Calculated properties

Q: What does DFT-r2SCAN give for SrNb2V2O11 (space group Cm)?
A: The mh* along b is 1.7 m_e, the hole effective mass along the a axis is 3.1 m_e and the hole effective mass mh* normal to the (001) plane is 46 m_e.

Q: What does DFT-r2SCAN give for Y2CoB6 (space group Pbam)?
A: The principal EFG component Vzz at the Co site is 4.08 ×10²¹ V/m², the electric field gradient asymmetry η at the cobalt nucleus is 0.44, the modulus of the cobalt nuclear quadrupole coupling e²Qq/h is 41.5 MHz and the highest pure quadrupole resonance frequency of cobalt is 8.71 MHz.

Task: estimate the r2SCAN+rVV10 result for CdNa₆I₈ (space group #225).
Answer: mean Na Bader volume 10.1 Å³, mean Cd Bader volume 19.1 Å³ and mean I Bader volume 53.5 Å³

Task: estimate the DFT-r2SCAN result for NpGdO₅ (space group #15).
Answer: dNN(Np–O) 1.88 Å and dNN(Gd–O) 2.28 Å

Q: What does DFT-r2SCAN give for Al₇Ga₂W₂ (space group #12)?
A: The dNN(Ga–Al) is 2.58 Å and the dNN(W–Al) is 2.59 Å.

Task: estimate the r2SCAN+U result for PuTlCsCl₆ (space group #9).
Answer: magnetisation μ0M 0.16 T

Task: estimate the DFT-r2SCAN result for Sn₂NiY₈ (space group #12).
Answer: ΔEf -0.38 eV/atom

Task: estimate the DFT-r2SCAN result for Rh₄MnLa₂Ge₃ (space group #115).
Answer: La 5d partial density of states at the Fermi level per eV per La atom 0.69, La 4f partial density of states at the Fermi level per eV per La atom 0.082, Mn 3d partial density of states at the Fermi level per eV per Mn atom 0.40, Rh 4d partial density of states at the Fermi level per eV per Rh atom 0.44, Ge 4s partial density of states at the Fermi level per eV per Ge atom 0.046 and Ge 4p partial density of states at the Fermi level per eV per Ge atom 0.46

Task: estimate the r2SCAN shifted to the HSE06 gap result for ReLi₂Na₃O₆ (space group #12).
Answer: E_onset (direct absorption, α = 1/μm) 3.92 eV, computed offset of the absorption onset above the band gap 0.23 eV, E_onset (direct absorption, α = 10/μm) 4.01 eV, coefficient of direct absorption for 589 nm light 0.00 per μm and theoretical maximum power conversion efficiency of a 0.5 μm thick solar cell from direct absorption 0.1 %

Task: estimate the DFT-r2SCAN result for GaCd₂SbO₆ (space group #146).
Answer: volume per atom 11.4 Å^3/atom

Q: What does DFT-r2SCAN give for MoV₆Ge (space group #65)?
A: The reflectance at 450 nm is 54 %, the reflectance at 550 nm is 53 %, the reflectance at 633 nm is 56 % and the reflectance at 650 nm is 56 %.

Q: What does r2SCAN+rVV10 give for ScCuCaTe₃ (space group #11)?
A: The elastic modulus c46 is 0.2 GPa.